DFT results

Compound & Space group & Case & Theory & Remark & Result \\
\hline
KIrS$_{2}$ & R3m & uniaxial strain ε = +1.5% along [0001] & PET-OMAD-S+D3(BJ) (machine-learned potential) & - & energy relative to the unstrained structure 1.120 meV per atom; uniaxial tensile stress (negative in compression) 1.236 GPa \\
HgZn$_{2}$CdSSe$_{3}$ & Cm & biaxially strained by +1.5% in the (001) plane & DFT (PBEsol) & - & energy relative to the unstrained structure 2.525 meV per atom; average in-plane normal stress (+ tensile, − compressive) 1.100 GPa \\
Si$_{6}$GeCSn$_{4}$ & C2 & biaxially strained by +1.2% in the (001) plane & hybrid DFT (HSE06) & - & energy relative to the unstrained structure 2.697 meV per atom; average in-plane normal stress (+ tensile, − compressive) 1.604 GPa \\
BaCN$_{2}$ (barium carbodiimide) & R$\bar{3}$m & biaxially strained by +1% in the (0001) plane & PET-OMat-S (machine-learned potential) & - & energy relative to the unstrained structure 0.859 meV per atom; average in-plane normal stress (+ tensile, − compressive) 0.686 GPa \\
spinel cadmium aluminum oxide & Fd$\bar{3}$m & applied [110]–[001] shear of +3% & BEEF-vdW & - & energy relative to the unstrained structure 3.132 meV per atom; shear stress 3.056 GPa \\
Ca2AuBi & Fm-3m & -2.25% biaxial strain in the (001) plane & PET-OMat-S (machine-learned potential) & - & energy relative to the unstrained structure 8.204 meV per atom; average in-plane normal stress (+ tensile, − compressive) -2.126 GPa \\
BaAg$_{2}$Br$_{8}$ & I422 & uniaxial strain ε = +1% along [110] & r2SCAN50+SOC & doubtful: it relaxed to a cell whose proportions differ from the given one's by over 8% & energy relative to the unstrained structure 0.218 meV per atom; uniaxial tensile stress (negative in compression) 0.202 GPa \\
ScGa$_{2}$AlN$_{4}$ & P$\bar{4}$m2 & biaxially strained by -1% in the (110) plane & MACE-MPA-0 (machine-learned potential) & - & energy relative to the unstrained structure 1.470 meV per atom; average in-plane normal stress (+ tensile, − compressive) -1.991 GPa \\
Cd3HgTl4Cl4 & I-42m & +1.2% biaxial strain in the (001) plane & DFT (PBEsol) & - & energy relative to the unstrained structure 1.147 meV per atom; average in-plane normal stress (+ tensile, − compressive) 0.524 GPa \\
AlSb (aluminium antimonide) & P4$_{2}$/mnm & uniaxial strain ε = -1% along [110] & DFT (r2SCAN) & - & energy relative to the unstrained structure 0.496 meV per atom; uniaxial tensile stress (negative in compression) -0.506 GPa \\
ordered In$_{0.2}$Al$_{0.8}$N & Imm2 & biaxially strained by -1% in the (001) plane & DFT (r2SCAN) & - & energy relative to the unstrained structure 2.063 meV per atom; average in-plane normal stress (+ tensile, − compressive) -2.792 GPa \\
NbRh$_{2}$Hg & I4/mmm & biaxially strained by +2% in the (001) plane & SevenNet-l3i5 (machine-learned potential) & doubtful: it relaxed to a cell whose proportions differ from the given one's by over 8% & energy relative to the unstrained structure 0.840 meV per atom; average in-plane normal stress (+ tensile, − compressive) 0.261 GPa \\